Simulation summary

reactant complex of the gas-phase protolysis WOCl4 + (CH3)2NNH2 → WO(CH3N(CH3)NH)Cl3 + HCl, singlet
functional: ωB97M-V//ωB97X-D3(BJ)
remark: not checked against measurements
enthalpy at 298 K relative to the separated reactants: -94.4 kJ/mol

self-trapped holes (a peroxide at charge +2) in amorphous InGaZnO4 of low density (4.75 g/cm³), on atoms within a few Å of an O site at the top of the valence band, originally bonded to Zn at 1.85 Å, Zn at 1.91 Å, In at 2.08 Å
functional: HSE06 (relaxed in HSE06)
remark: a learned potential made the glass; not checked against measurements, and a related check on crystals missed; one site in one model; includes a lasting rearrangement of the glass
transition level below conduction band (+2/0): 2.08 eV
transition level below conduction band (+2/+1): 1.97 eV
transition level below conduction band (+1/0): 2.19 eV
transition level above valence band (+2/0): 0.64 eV
transition level above valence band (+2/+1): 0.75 eV
transition level above valence band (+1/0): 0.53 eV

water-solvated [InF3(H2O)3] complex, octahedral, singlet
functional: B3LYP-D4/C-PCM with 12 explicit outer waters
mean bond length from In to F: 2.114 Å
mean bond length from In to water: 2.195 Å
number of hydrogen bonds donated to the outer waters: 6
number of hydrogen bonds accepted from the outer waters: 6

reactant complex of the gas-phase ligand exchange Pt(acac)2 + Al(CH3)3 → Pt(acac)(CH3) + Al(acac)(CH3)2, singlet; acac: acetylacetonate
functional: r2SCAN-D4//ωB97X-D3(BJ)
remark: not checked against measurements
enthalpy at 298 K relative to the separated reactants: -58.8 kJ/mol

isolated slab with 6 metal-atom layers built from bulk ferroelectric Pca21 Hf0.5Zr0.5O2 in the (010) orientation, polar axis c, Hf and Zr in alternate planes, with 2 H2O taken up on each face per 27 Å² cell
functional: HSE06 on r2SCAN+rVV10 geometries
remark: not checked against measurements
energy relative to the bulk monoclinic (P21/c) phase and free H2O at 0 K: 58.7 meV per cation
energy of the crystal that it was cut from relative to the bulk monoclinic (P21/c) phase: 66.5 meV per cation

alpha-quartz SiO2 in P3221, Zr on Si's site next to interstitial Na, charge +1
functional: DFT-r2SCAN
Bader charge of O (one atom 4.2 Å from the defect's centre): -1.64 e
Bader charge of Si (one atom 4.3 Å from the defect's centre): 3.25 e

Mo(110)-(2×1) with 0.5 ML of O in threefold hollow sites, F atom (bonded to Mo, and to Mo of the surface) of intact adsorbed MoF6, coverage 0.89 per nm²
functional: RPBE ΔSCF on r2SCAN+rVV10 geometries
remark: its lab check passed, but had no case like this; partly dissociated, with a bond stretched by over 18%; at best metastable, as a reacted form is lower; a bond of the surface opens
core-level F 1s binding energy (from the Fermi level, calibrated to one measured line): 684.54 eV

cubic diamond (C), Ge at an interstitial site, in the lowest form on its migration path
functional: DFT-r2SCAN
remark: this method missed its lab check
lowest principal value of the elastic dipole (positive if it expands the crystal) (charge 0): 42.2 eV
middle principal value of the elastic dipole (positive if it expands the crystal) (charge 0): 47.5 eV
highest principal value of the elastic dipole (positive if it expands the crystal) (charge 0): 92.9 eV

Si0.5Ge0.5(100)-(2×1), with one H on each dimer atom, then modified (H replaced by F: 0.8 per nm²), recoil ejection of F from the surface, kick along the outward normal to the F atom, which has 1 F-Si bond to the surface and lies 0.06 Å below the highest atom, 1.22 nm² cell at 0 K
functional: DFT-r2SCAN
length of its F-Si bond to the surface (before the kick): 1.62 Å
Bader charge of the kicked F (before the kick): -0.86 e

hydroxylated monoclinic HfO2(-111), with 2.3 terminal OH and 2.3 bridging OH per nm², band of the antisymmetric C-H stretch of CH3 bonded to C (2 modes per cell) at the reacting site after the step O-H* + ZnEt2 → O-ZnEt* + C2H6, 1.3 nm² cell
functional: rev-vdW-DF2
remark: the product may have lower forms
mean length of the stretching bonds: 1.105 Å

Ga2O3 in the amorphous phase, O atom (bonded to 3 Ga; 3.41 Å from the defect) at interstitial H (charge -1; as a hydroxyl; nearest metals Ga at 2.4 Å, Ga at 2.5 Å, Ga at 2.5 Å, Ga at 2.6 Å and Ga at 2.9 Å)
functional: HSE06 on r2SCAN geometries
remark: such values missed their lab check; a learned potential made the glass; metals trap two of the electrons, and in HSE06 such forms are almost never as stable as charge +1
quadrupole coupling C_Q of ¹⁷O: 6.21 MHz

α-Al2O3, Br replacing O, net spin 1 μB at charge 0 and 0 μB at charge -1
functional: DFT-r2SCAN
remark: one charge is never the lowest (negative U); from an extrapolated curve; such barriers missed their lab check, and real ones can be far lower
Marcus capture barrier (electron capture at charge 0): 0.18 eV